Simulation summary

Crystal, Symmetry, System, Method, Result
Zr4CN (310) surface, "I41md, tetragonal", "outermost layer CN, subsurface 2 Zr and, on the other side, outermost layer 2 Zr, subsurface 2 Zr and CN", r2SCAN meta-GGA, mean surface energy γ 1.99 J/m2; tensile surface stress averaged over both faces and all in-plane directions 2.6 N/m
UCu4Al8, I4/mmm, "(100) surface, ending in Al over Al and 4 Cu", r2SCAN meta-GGA, work function Φ 4.46 eV